Relaxed structures from a DFT study of Ge at the coincidence interface of Ir(111) with Ti-terminated TiN(111)

They can include metastable forms and reference structures, such as a clean host or a free molecule. Learned potentials proposed many of the starting structures, and made any amorphous part.

A slab (GeIr96N39Ti52, net moment 8.3 μB), relaxed in r2SCAN with the first 42 atoms held:
188
Lattice="10.8748 0 0 -5.4374 9.4178 0 0 0 33.45" pbc="T T F"
N 9.21 0.513 12.511
N 1.273 1.18 12.511
N 4.221 1.892 12.548
N 7.12 2.71 12.548
N -0.82 3.412 12.482
N 2.065 4.091 12.491
N 4.962 4.812 12.548
N -2.931 5.579 12.491
N -0.003 6.277 12.458
N 2.887 7.002 12.482
N 5.82 7.72 12.511
N -2.076 8.417 12.482
N 0.857 9.162 12.491
Ti 2.953 0.66 13.664
Ti 5.983 1.402 13.664
Ti 8.821 2.228 13.664
Ti 0.802 2.857 13.676
Ti 3.657 3.531 13.664
Ti 6.663 4.481 13.664
Ti -1.256 5.127 13.667
Ti 1.619 5.767 13.667
Ti 4.529 6.525 13.664
Ti -3.367 7.29 13.676
Ti -0.372 7.937 13.667
Ti 2.556 8.684 13.676
Ti 5.435 9.417 13.651
Ir -0.034 1.551 15.805
Ir -1.351 3.859 15.848
Ir -0.003 6.277 15.814
Ir 2.764 6.319 15.848
Ir 4.106 8.614 15.805
Ir -4.081 8.667 15.805
Ir -1.423 8.653 15.848
Ir 8.103 1.493 15.865
Ir 2.675 1.649 15.865
Ir 1.406 3.979 15.853
Ir -2.698 6.206 15.853
Ir 5.525 6.271 15.865
Ir 1.283 8.647 15.853
Ir 5.364 1.596 15.988
Ir 6.804 3.847 15.988
Ir 4.135 3.97 15.988
Ti 2.924 0.724 6.503
Ti 5.852 1.449 6.509
Ti 8.779 2.172 6.503
Ti 0.834 2.896 6.502
Ti 3.762 3.62 6.509
Ti 6.687 4.344 6.509
Ti -1.259 5.067 6.503
Ti 1.672 5.795 6.503
Ti 4.598 6.518 6.503
Ti -3.351 7.243 6.502
Ti -0.424 7.969 6.503
Ti 2.506 8.693 6.502
Ti 5.434 9.417 6.5
N 4.599 0.241 7.615
N 7.526 0.969 7.614
N -0.419 1.69 7.61
N 2.51 2.411 7.615
N 5.434 3.138 7.619
N 8.36 3.863 7.615
N 0.416 4.585 7.61
N 3.343 5.31 7.615
N 6.267 6.034 7.615
N -1.678 6.76 7.61
N 1.252 7.486 7.61
N 4.178 8.21 7.61
N -3.768 8.931 7.61
Ti 9.199 0.485 8.817
Ti 1.255 1.204 8.817
Ti 4.185 1.93 8.829
Ti 7.106 2.66 8.829
Ti -0.842 3.381 8.82
Ti 2.087 4.098 8.818
Ti 5.013 4.824 8.829
Ti -2.935 5.556 8.818
Ti -0.003 6.277 8.812
Ti 2.925 6.998 8.82
Ti 5.85 7.725 8.817
Ti -2.091 8.452 8.82
Ti 0.839 9.177 8.818
N 2.929 0.716 10.066
N 5.856 1.452 10.076
N 8.784 2.179 10.066
N 0.84 2.892 10.06
N 3.763 3.615 10.076
N 6.683 4.346 10.075
N -1.259 5.07 10.054
N 1.67 5.793 10.054
N 4.589 6.518 10.066
N -3.356 7.239 10.06
N -0.421 7.968 10.054
N 2.506 8.7 10.06
N 5.434 9.416 10.063
Ti 4.613 0.233 11.319
Ti 7.543 0.977 11.312
Ti -0.409 1.695 11.296
Ti 2.509 2.392 11.312
Ti 8.36 3.878 11.319
Ti 0.423 4.586 11.309
Ti 3.33 5.301 11.319
Ti 6.251 6.043 11.312
Ti -1.68 6.753 11.309
Ti 1.249 7.491 11.309
Ti 4.168 8.217 11.297
Ti -3.768 8.919 11.297
Ti 5.434 3.138 11.352
Ir 1.344 0.803 18.113
Ir 9.502 0.763 18.114
Ir 0.006 3.152 18.118
Ir 2.713 3.184 18.15
Ir -1.343 5.479 18.135
Ir 1.357 5.518 18.134
Ir -2.714 7.833 18.118
Ir -0.025 7.837 18.135
Ir 2.698 7.848 18.117
Ir 5.457 7.848 18.114
Ir 4.032 0.782 18.154
Ir 6.755 0.76 18.152
Ir 5.433 3.138 18.196
Ir 8.176 3.103 18.159
Ir 4.094 5.53 18.156
Ir 6.833 5.473 18.155
Ir 8.152 -0.001 20.343
Ir 10.873 -0.001 20.333
Ir -1.347 2.34 20.343
Ir 1.359 2.353 20.342
Ir 0.009 4.704 20.344
Ir -1.369 7.056 20.344
Ir 1.354 7.072 20.344
Ir 4.078 7.08 20.345
Ir 6.794 7.063 20.341
Ir -2.739 9.413 20.344
Ir 6.796 2.342 20.367
Ir 4.065 2.355 20.362
Ir -2.707 4.694 20.357
Ir 2.721 4.726 20.353
Ir 5.439 4.715 20.368
Ir -0.022 9.412 20.353
Ir -0.004 1.567 22.576
Ir 2.714 1.567 22.577
Ir 5.436 1.567 22.575
Ir 8.155 1.568 22.575
Ir -1.362 3.922 22.567
Ir 1.356 3.92 22.569
Ir 4.076 3.925 22.575
Ir 6.796 3.923 22.587
Ir -2.722 6.274 22.567
Ir -0.005 6.276 22.564
Ir 2.718 6.279 22.57
Ir 5.435 6.28 22.575
Ir -4.084 8.629 22.576
Ir -1.366 8.631 22.569
Ir 1.357 8.634 22.57
Ir 4.078 8.634 22.575
Ir 1.356 0.783 24.799
Ir 4.062 0.786 24.782
Ir 6.795 0.78 24.784
Ir 9.526 0.787 24.786
Ir 0.002 3.125 24.781
Ir 2.714 3.126 24.782
Ir 5.43 3.135 24.783
Ir 8.16 3.134 24.781
Ir -1.359 5.492 24.78
Ir 1.356 5.491 24.771
Ir 4.073 5.495 24.784
Ir 6.794 5.498 24.782
Ir -0.008 7.847 24.772
Ir 2.718 7.85 24.776
Ir -2.732 7.853 24.781
Ir 5.444 7.856 24.787
Ir -0.002 4.714 26.949
Ir -1.355 7.057 26.949
Ir 1.358 7.063 26.944
Ir 8.148 0 26.953
Ir 1.357 2.421 27.016
Ir 4.097 2.363 26.95
Ir 6.795 2.354 26.951
Ir 9.494 2.367 26.95
Ir 2.719 4.715 26.95
Ir 5.435 4.707 26.951
Ir 8.154 4.707 26.95
Ir 6.794 7.036 26.951
Ir 4.071 7.058 26.953
Ir -2.661 9.38 27.015
Ir 0.004 9.413 26.95
Ir 5.377 9.384 27.018
Ge 1.361 0.782 28.866

A slab (GeIr96N39Ti52, net moment 6.5 μB), relaxed in r2SCAN with the first 42 atoms held:
188
Lattice="10.8748 0 0 -5.4374 9.4178 0 0 0 33.45" pbc="T T F"
N 9.21 0.513 12.511
N 1.273 1.18 12.511
N 4.221 1.892 12.548
N 7.12 2.71 12.548
N -0.82 3.412 12.482
N 2.065 4.091 12.491
N 4.962 4.812 12.548
N -2.931 5.579 12.491
N -0.003 6.277 12.458
N 2.887 7.002 12.482
N 5.82 7.72 12.511
N -2.076 8.417 12.482
N 0.857 9.162 12.491
Ti 2.953 0.66 13.664
Ti 5.983 1.402 13.664
Ti 8.821 2.228 13.664
Ti 0.802 2.857 13.676
Ti 3.657 3.531 13.664
Ti 6.663 4.481 13.664
Ti -1.256 5.127 13.667
Ti 1.619 5.767 13.667
Ti 4.529 6.525 13.664
Ti -3.367 7.29 13.676
Ti -0.372 7.937 13.667
Ti 2.556 8.684 13.676
Ti 5.435 9.417 13.651
Ir -0.034 1.551 15.805
Ir -1.351 3.859 15.848
Ir -0.003 6.277 15.814
Ir 2.764 6.319 15.848
Ir 4.106 8.614 15.805
Ir -4.081 8.667 15.805
Ir -1.423 8.653 15.848
Ir 8.103 1.493 15.865
Ir 2.675 1.649 15.865
Ir 1.406 3.979 15.853
Ir -2.698 6.206 15.853
Ir 5.525 6.271 15.865
Ir 1.283 8.647 15.853
Ir 5.364 1.596 15.988
Ir 6.804 3.847 15.988
Ir 4.135 3.97 15.988
Ge -0.004 6.277 4.561
Ti 2.921 0.723 6.503
Ti 5.848 1.441 6.511
Ti 8.781 2.169 6.503
Ti 0.827 2.914 6.492
Ti 3.758 3.628 6.511
Ti 6.696 4.345 6.511
Ti -1.243 5.083 6.489
Ti 1.651 5.8 6.489
Ti 4.6 6.522 6.503
Ti -3.332 7.24 6.491
Ti -0.418 7.949 6.488
Ti 2.493 8.679 6.491
Ti 5.434 9.416 6.49
N 4.591 0.256 7.614
N 7.528 0.963 7.609
N -0.416 1.69 7.603
N 2.504 2.413 7.609
N 5.434 3.138 7.616
N 8.352 3.849 7.614
N 0.416 4.585 7.621
N 3.36 5.309 7.614
N 6.272 6.038 7.609
N -1.678 6.76 7.621
N 1.253 7.486 7.621
N 4.176 8.213 7.603
N -3.77 8.928 7.603
Ti 9.197 0.481 8.812
Ti 1.252 1.208 8.812
Ti 4.182 1.931 8.828
Ti 7.106 2.658 8.828
Ti -0.851 3.378 8.822
Ti 2.095 4.102 8.822
Ti 5.015 4.826 8.828
Ti -2.936 5.548 8.822
Ti -0.003 6.277 8.816
Ti 2.932 6.992 8.822
Ti 5.854 7.725 8.812
Ti -2.09 8.461 8.822
Ti 0.832 9.182 8.822
N 2.928 0.717 10.066
N 5.854 1.451 10.076
N 8.784 2.178 10.066
N 0.839 2.894 10.056
N 3.764 3.617 10.076
N 6.685 4.345 10.076
N -1.261 5.067 10.057
N 1.673 5.793 10.057
N 4.591 6.519 10.066
N -3.354 7.239 10.055
N -0.422 7.971 10.057
N 2.505 8.698 10.055
N 5.434 9.416 10.06
Ti 4.613 0.232 11.32
Ti 7.544 0.977 11.31
Ti -0.408 1.695 11.295
Ti 2.508 2.391 11.31
Ti 5.434 3.138 11.35
Ti 8.361 3.879 11.32
Ti 0.422 4.585 11.307
Ti 3.329 5.302 11.32
Ti 6.251 6.045 11.31
Ti -1.681 6.754 11.307
Ti 1.25 7.491 11.307
Ti 4.168 8.217 11.295
Ti -3.769 8.919 11.295
Ir 1.344 0.803 18.115
Ir 9.502 0.763 18.116
Ir 0.006 3.152 18.119
Ir -1.343 5.479 18.135
Ir 1.357 5.517 18.135
Ir -2.714 7.833 18.119
Ir -0.025 7.837 18.136
Ir 2.699 7.848 18.119
Ir 5.457 7.848 18.115
Ir 4.033 0.782 18.155
Ir 6.756 0.759 18.152
Ir 5.434 3.138 18.193
Ir 8.176 3.102 18.156
Ir 2.713 3.184 18.151
Ir 4.094 5.53 18.155
Ir 6.833 5.472 18.151
Ir 8.152 0 20.343
Ir -1.349 2.342 20.345
Ir 1.36 2.354 20.343
Ir 0.008 4.705 20.344
Ir -1.369 7.055 20.344
Ir 1.354 7.072 20.344
Ir 4.08 7.079 20.345
Ir 6.795 7.06 20.343
Ir -2.737 9.412 20.345
Ir 5.435 9.417 20.334
Ir 6.797 2.344 20.364
Ir 4.067 2.356 20.364
Ir -2.708 4.693 20.354
Ir 2.723 4.726 20.354
Ir 5.442 4.714 20.364
Ir -0.021 9.413 20.354
Ir -0.001 1.566 22.577
Ir 2.712 1.566 22.578
Ir 5.434 1.566 22.578
Ir 8.158 1.566 22.578
Ir -1.359 3.921 22.57
Ir 1.357 3.922 22.57
Ir 4.074 3.925 22.578
Ir 6.797 3.923 22.578
Ir -2.721 6.278 22.57
Ir -0.003 6.277 22.564
Ir 2.717 6.281 22.571
Ir 5.435 6.282 22.578
Ir -4.083 8.632 22.577
Ir -1.365 8.631 22.571
Ir 1.358 8.632 22.57
Ir 4.077 8.634 22.577
Ir 1.357 0.783 24.786
Ir 4.075 0.782 24.783
Ir 6.795 0.783 24.783
Ir 9.515 0.783 24.787
Ir 0 3.138 24.782
Ir 2.716 3.139 24.782
Ir 5.436 3.138 24.784
Ir 8.157 3.137 24.783
Ir -1.359 5.491 24.779
Ir 1.357 5.495 24.779
Ir 4.076 5.495 24.783
Ir 6.796 5.493 24.782
Ir -2.721 7.845 24.782
Ir -0.004 7.846 24.779
Ir 2.715 7.849 24.783
Ir 5.435 7.848 24.787
Ir 8.154 0.001 26.956
Ir -1.359 2.354 26.956
Ir 1.361 2.353 26.956
Ir 4.077 2.353 26.954
Ir 6.795 2.354 26.954
Ir 0.001 4.707 26.952
Ir 2.718 4.708 26.953
Ir 5.436 4.708 26.954
Ir 8.155 4.706 26.953
Ir -1.361 7.061 26.952
Ir 1.357 7.063 26.952
Ir 4.076 7.063 26.955
Ir 6.794 7.06 26.955
Ir -2.72 9.415 26.956
Ir -0.003 9.417 26.953
Ir 5.436 9.417 26.958

A slab (GeIr96N39Ti52, net moment 8.3 μB), relaxed in r2SCAN with the first 42 atoms held:
188
Lattice="10.8748 0 0 -5.4374 9.4178 0 0 0 33.45" pbc="T T F"
N 9.21 0.513 12.511
N 1.273 1.18 12.511
N 4.221 1.892 12.548
N 7.12 2.71 12.548
N -0.82 3.412 12.482
N 2.065 4.091 12.491
N 4.962 4.812 12.548
N -2.931 5.579 12.491
N -0.003 6.277 12.458
N 2.887 7.002 12.482
N 5.82 7.72 12.511
N -2.076 8.417 12.482
N 0.857 9.162 12.491
Ti 2.953 0.66 13.664
Ti 5.983 1.402 13.664
Ti 8.821 2.228 13.664
Ti 0.802 2.857 13.676
Ti 3.657 3.531 13.664
Ti 6.663 4.481 13.664
Ti -1.256 5.127 13.667
Ti 1.619 5.767 13.667
Ti 4.529 6.525 13.664
Ti -3.367 7.29 13.676
Ti -0.372 7.937 13.667
Ti 2.556 8.684 13.676
Ti 5.435 9.417 13.651
Ir -0.034 1.551 15.805
Ir -1.351 3.859 15.848
Ir -0.003 6.277 15.814
Ir 2.764 6.319 15.848
Ir 4.106 8.614 15.805
Ir -4.081 8.667 15.805
Ir -1.423 8.653 15.848
Ir 8.103 1.493 15.865
Ir 2.675 1.649 15.865
Ir 1.406 3.979 15.853
Ir -2.698 6.206 15.853
Ir 5.525 6.271 15.865
Ir 1.283 8.647 15.853
Ir 5.364 1.596 15.988
Ir 6.804 3.847 15.988
Ir 4.135 3.97 15.988
Ti 2.924 0.724 6.503
Ti 5.852 1.449 6.508
Ti 8.779 2.172 6.503
Ti 0.834 2.896 6.502
Ti 3.762 3.62 6.509
Ti 6.687 4.344 6.508
Ti -1.259 5.067 6.503
Ti 1.672 5.795 6.503
Ti 4.598 6.518 6.503
Ti -3.351 7.243 6.502
Ti -0.423 7.969 6.503
Ti 2.506 8.693 6.502
Ti 5.434 9.417 6.5
N 4.599 0.241 7.615
N 7.526 0.969 7.614
N -0.419 1.69 7.61
N 2.51 2.411 7.614
N 5.434 3.138 7.619
N 8.36 3.863 7.615
N 0.416 4.585 7.61
N 3.343 5.31 7.615
N 6.267 6.034 7.614
N -1.678 6.76 7.61
N 1.252 7.486 7.61
N 4.178 8.21 7.61
N -3.768 8.931 7.61
Ti 9.199 0.485 8.817
Ti 1.255 1.204 8.817
Ti 4.185 1.93 8.829
Ti 7.106 2.66 8.829
Ti -0.842 3.381 8.82
Ti 2.087 4.098 8.818
Ti 5.013 4.824 8.829
Ti -2.935 5.556 8.818
Ti -0.003 6.277 8.812
Ti 2.925 6.998 8.819
Ti 5.85 7.725 8.817
Ti -2.091 8.452 8.819
Ti 0.839 9.177 8.818
N 2.929 0.716 10.066
N 5.856 1.452 10.076
N 8.784 2.179 10.066
N 0.841 2.892 10.06
N 3.763 3.615 10.076
N 6.683 4.346 10.075
N -1.259 5.07 10.054
N 1.67 5.793 10.054
N 4.589 6.518 10.066
N -3.356 7.239 10.06
N -0.421 7.968 10.054
N 2.506 8.7 10.06
N 5.434 9.416 10.063
Ti 4.613 0.233 11.319
Ti 7.543 0.977 11.312
Ti -0.409 1.695 11.296
Ti 2.509 2.392 11.312
Ti 8.36 3.879 11.319
Ti 0.423 4.585 11.309
Ti 3.329 5.301 11.318
Ti 6.251 6.043 11.312
Ti -1.681 6.753 11.309
Ti 1.249 7.492 11.309
Ti 4.168 8.217 11.296
Ti -3.768 8.919 11.297
Ti 5.435 3.138 11.352
Ir 1.343 0.803 18.115
Ir 9.501 0.764 18.114
Ir 0.006 3.153 18.117
Ir -1.343 5.479 18.139
Ir 1.357 5.518 18.133
Ir -2.714 7.833 18.118
Ir -0.026 7.837 18.134
Ir 2.698 7.848 18.118
Ir 5.457 7.848 18.114
Ir 4.033 0.783 18.155
Ir 6.756 0.76 18.15
Ir 5.434 3.138 18.192
Ir 8.176 3.103 18.159
Ir 2.713 3.184 18.151
Ir 4.094 5.531 18.154
Ir 6.831 5.473 18.156
Ir 8.151 0 20.342
Ir 10.872 0 20.331
Ir -1.348 2.34 20.343
Ir 1.361 2.353 20.345
Ir 0.01 4.705 20.343
Ir -1.369 7.058 20.343
Ir 1.354 7.073 20.343
Ir 4.078 7.08 20.344
Ir 6.792 7.064 20.341
Ir -2.738 9.416 20.348
Ir 6.795 2.342 20.363
Ir 4.064 2.355 20.366
Ir -2.711 4.694 20.367
Ir 2.722 4.725 20.351
Ir 5.438 4.715 20.362
Ir -0.022 9.414 20.352
Ir -0.003 1.566 22.576
Ir 2.712 1.566 22.591
Ir 5.435 1.565 22.577
Ir 8.158 1.565 22.578
Ir -1.362 3.923 22.563
Ir 1.356 3.924 22.569
Ir 4.074 3.926 22.577
Ir 6.8 3.925 22.57
Ir -2.721 6.274 22.563
Ir -0.002 6.278 22.565
Ir 2.716 6.28 22.57
Ir 5.433 6.282 22.579
Ir -4.085 8.631 22.576
Ir -1.364 8.63 22.57
Ir 1.356 8.633 22.569
Ir 4.078 8.635 22.576
Ir 1.367 0.789 24.805
Ir 4.064 0.789 24.801
Ir 6.787 0.786 24.783
Ir 9.522 0.786 24.788
Ir -0.005 3.141 24.756
Ir 2.715 3.127 24.801
Ir 5.439 3.141 24.758
Ir 8.156 3.138 24.785
Ir -1.361 5.492 24.781
Ir 1.358 5.486 24.78
Ir 4.073 5.487 24.784
Ir 6.794 5.493 24.784
Ir -2.722 7.841 24.756
Ir 2.715 7.848 24.776
Ir -0.011 7.852 24.78
Ir 5.44 7.854 24.787
Ir -1.358 2.357 26.948
Ir 6.793 2.356 26.947
Ir -0.002 4.705 26.945
Ir 5.436 4.705 26.947
Ir -1.365 7.063 26.944
Ir 1.357 7.063 26.947
Ir 6.797 7.061 26.948
Ir 8.154 0.003 26.952
Ir 1.337 2.367 27.027
Ir 4.099 2.364 27.025
Ir 2.717 4.74 26.956
Ir 8.154 4.707 26.951
Ir 4.077 7.063 26.951
Ir -2.719 9.391 27.027
Ir 0.025 9.401 26.956
Ir 5.41 9.402 26.962
Ge 2.714 1.57 28.927

A slab (GeIr95N39Ti52, net moment 8.3 μB), relaxed in r2SCAN with the first 42 atoms held:
187
Lattice="10.8748 0 0 -5.4374 9.4178 0 0 0 33.45" pbc="T T F"
N 9.21 0.513 12.511
N 1.273 1.18 12.511
N 4.221 1.892 12.548
N 7.12 2.71 12.548
N -0.82 3.412 12.482
N 2.065 4.091 12.491
N 4.962 4.812 12.548
N -2.931 5.579 12.491
N -0.003 6.277 12.458
N 2.887 7.002 12.482
N 5.82 7.72 12.511
N -2.076 8.417 12.482
N 0.857 9.162 12.491
Ti 2.953 0.66 13.664
Ti 5.983 1.402 13.664
Ti 8.821 2.228 13.664
Ti 0.802 2.857 13.676
Ti 3.657 3.531 13.664
Ti 6.663 4.481 13.664
Ti -1.256 5.127 13.667
Ti 1.619 5.767 13.667
Ti 4.529 6.525 13.664
Ti -3.367 7.29 13.676
Ti -0.372 7.937 13.667
Ti 2.556 8.684 13.676
Ti 5.435 9.417 13.651
Ir -0.034 1.551 15.805
Ir -1.351 3.859 15.848
Ir -0.003 6.277 15.814
Ir 2.764 6.319 15.848
Ir 4.106 8.614 15.805
Ir -4.081 8.667 15.805
Ir -1.423 8.653 15.848
Ir 8.103 1.493 15.865
Ir 2.675 1.649 15.865
Ir 1.406 3.979 15.853
Ir -2.698 6.206 15.853
Ir 5.525 6.271 15.865
Ir 1.283 8.647 15.853
Ir 5.364 1.596 15.988
Ir 6.804 3.847 15.988
Ir 4.135 3.97 15.988
Ti 2.924 0.724 6.503
Ti 5.852 1.448 6.509
Ti 8.779 2.172 6.503
Ti 0.834 2.896 6.502
Ti 3.762 3.621 6.509
Ti 6.687 4.345 6.509
Ti -1.259 5.067 6.503
Ti 1.672 5.795 6.503
Ti 4.598 6.518 6.503
Ti -3.351 7.243 6.502
Ti -0.424 7.97 6.503
Ti 2.506 8.693 6.502
Ti 5.434 9.417 6.5
N 4.599 0.241 7.615
N 7.526 0.969 7.614
N -0.42 1.69 7.61
N 2.51 2.411 7.615
N 5.434 3.138 7.619
N 8.36 3.863 7.615
N 0.416 4.585 7.61
N 3.343 5.31 7.615
N 6.267 6.034 7.615
N -1.678 6.76 7.61
N 1.252 7.486 7.61
N 4.178 8.21 7.61
N -3.768 8.931 7.61
Ti 9.199 0.485 8.817
Ti 1.255 1.204 8.817
Ti 4.185 1.93 8.829
Ti 7.106 2.66 8.829
Ti -0.842 3.381 8.82
Ti 2.087 4.098 8.818
Ti 5.013 4.824 8.829
Ti -2.935 5.556 8.818
Ti -0.003 6.277 8.812
Ti 2.925 6.998 8.819
Ti 5.85 7.725 8.817
Ti -2.091 8.452 8.82
Ti 0.839 9.177 8.818
N 2.929 0.716 10.066
N 5.856 1.452 10.075
N 8.783 2.179 10.066
N 0.84 2.892 10.06
N 3.763 3.615 10.075
N 6.683 4.346 10.076
N -1.259 5.07 10.054
N 1.67 5.793 10.054
N 4.589 6.518 10.066
N -3.356 7.239 10.06
N -0.421 7.968 10.054
N 2.506 8.7 10.06
N 5.434 9.416 10.063
Ti 4.613 0.233 11.319
Ti 7.543 0.978 11.312
Ti -0.409 1.695 11.296
Ti 2.509 2.391 11.312
Ti 8.36 3.878 11.319
Ti 0.423 4.586 11.309
Ti 3.33 5.301 11.318
Ti 6.251 6.044 11.312
Ti -1.68 6.753 11.309
Ti 1.249 7.492 11.309
Ti 4.168 8.217 11.297
Ti -3.768 8.919 11.297
Ti 5.434 3.137 11.352
Ir 1.343 0.805 18.112
Ir 9.503 0.763 18.113
Ir 0.006 3.152 18.117
Ir 2.712 3.184 18.149
Ir -1.342 5.48 18.134
Ir 1.358 5.517 18.134
Ir 6.836 5.473 18.149
Ir -2.714 7.832 18.115
Ir -0.024 7.835 18.134
Ir 2.699 7.847 18.115
Ir 5.458 7.848 18.12
Ir 4.026 0.777 18.16
Ir 6.763 0.756 18.157
Ir 5.435 3.149 18.197
Ir 8.178 3.103 18.154
Ir 4.094 5.531 18.153
Ir 8.15 0.001 20.34
Ir -1.349 2.341 20.344
Ir 1.36 2.354 20.341
Ir 0.009 4.705 20.343
Ir -1.37 7.055 20.343
Ir 1.355 7.072 20.343
Ir 4.082 7.08 20.348
Ir 6.792 7.061 20.345
Ir -2.735 9.413 20.344
Ir -0.022 9.414 20.349
Ir 5.435 9.414 20.336
Ir 6.795 2.343 20.36
Ir 4.069 2.356 20.359
Ir -2.709 4.693 20.352
Ir 2.724 4.726 20.352
Ir 5.444 4.712 20.363
Ir -0.001 1.556 22.578
Ir 2.715 1.568 22.574
Ir 5.435 1.565 22.574
Ir 8.157 1.569 22.574
Ir -1.359 3.92 22.569
Ir 1.358 3.921 22.568
Ir 4.074 3.921 22.574
Ir 6.799 3.92 22.574
Ir -2.728 6.281 22.572
Ir -0.001 6.278 22.563
Ir 2.725 6.285 22.571
Ir 5.435 6.279 22.588
Ir -4.078 8.633 22.585
Ir -1.361 8.63 22.567
Ir 1.355 8.632 22.566
Ir 4.073 8.637 22.584
Ir 1.369 0.796 24.785
Ir 4.08 0.784 24.777
Ir 6.792 0.785 24.776
Ir 9.508 0.795 24.785
Ir 0.001 3.139 24.783
Ir 2.716 3.139 24.779
Ir 5.437 3.132 24.777
Ir 8.159 3.136 24.782
Ir -1.357 5.49 24.781
Ir 1.356 5.493 24.779
Ir 4.068 5.477 24.782
Ir 6.804 5.476 24.782
Ir -2.702 7.847 24.782
Ir -0.002 7.844 24.777
Ir 2.699 7.849 24.781
Ge 5.436 7.847 24.817
Ir 4.077 2.352 26.948
Ir 6.797 2.353 26.949
Ir 5.435 4.716 26.95
Ir 4.084 7.067 26.928
Ir 6.788 7.064 26.93
Ir -0.001 9.415 26.947
Ir 5.437 9.407 26.933
Ir 1.364 2.354 26.956
Ir 9.513 2.355 26.957
Ir 0.001 4.707 26.953
Ir 2.719 4.705 26.954
Ir 8.156 4.701 26.954
Ir -1.356 7.062 26.952
Ir 1.355 7.065 26.953
Ir -2.728 9.41 26.951
Ir 2.725 9.413 26.951
